SrAg3As2 (C2/m); HSE06; theoretical VBM–CBM gap: 0.00 eV
Cu2BeSnSe4 (I-4); r²SCAN; net magnetic moment μ: 0.00 Bohr magnetons per atom
KV5Te8 (C2/m); r²SCAN+rVV10; density: 5.91 g/cm^3; energy relative to the most stable decomposition products: 9 meV atom⁻¹; crystal binding energy relative to isolated atoms: 3.90 eV per atom; DOS at E_F: 0.38 per eV per atom
Li4Ni3Ti3Nb2O16 (P1); r²SCAN+U; volume per atom: 10.8 Å³ per atom
Fe3Al2Si (P-3m1); r²SCAN; volume per atom: 11.2 Å³ per atom
Cu2MnI4 (I-42m); r²SCAN+U; highest magnetic moment on any atom: 4.53 μ_B; magnetisation μ_0M: 0.00 T; energy advantage of parallel spin alignment over the best alternative arrangement: -1 meV per magnetic atom
wurtzite lanthanum nitride; derived from the RPA on a second structure type (on r²SCAN's orbitals); magnitude of the RPA total-energy difference relative to the rocksalt (B1) phase: 58 meV atom⁻¹
Na2Pb3S4 (C2/c); HSE06; theoretical VBM–CBM gap: 2.05 eV
ScMn2BC (Cmcm); PBEsol+DMFT at 600 K with a fixed double counting; relative DMFT spectral weight of the magnetic ions at the poorer gap edge (taken as 0 for no gap or a gap set by a wide band): 0.00 %; DMFT lasting moment m averaged over the Mn sites: 0.50 μ_B
Ta3Mo2Os (Cmmm); r²SCAN; density: 15.64 g/cm^3; energy relative to the most stable decomposition products: 15 meV atom⁻¹; crystal binding energy relative to isolated atoms: 7.57 eV per atom; DOS at E_F: 0.52 per eV per atom
manganese pyroantimonate (C2/m); r²SCAN+U; highest magnetic moment on any atom: 4.18 μ_B; magnetisation μ_0M: 0.00 T; energy advantage of parallel spin alignment over the best alternative arrangement: -5 meV per magnetic atom
CaV3O8 (C2/m); HSE06 (remark: the magnetic order is undecided); highest magnetic moment on any atom: 0.77 μ_B; magnetisation μ_0M: 0.07 T; energy advantage of parallel spin alignment over the best alternative arrangement: 0.0 meV per magnetic atom
FeCoP (Pnma); r²SCAN; volume per atom: 10.8 Å³ per atom
Fe2GeO5 (P-1); PBEsol+DMFT at 600 K, paramagnetic; largest single-axis instantaneous local moment from dynamical mean-field theory: 4.75 μ_B; maximum persistent local moment μ_loc (one Cartesian component, paramagnetic DMFT): 4.73 μ_B; paramagnetic bandgap E_g calculated with DMFT: 4.2 eV
Rb2Li2SiO4 (P-1); HSE06; theoretical min. direct gap: 5.82 eV
Zr5TcZn4 (P4/mmm); r²SCAN; elastic shear modulus: 60 GPa; Young's modulus E: 154 GPa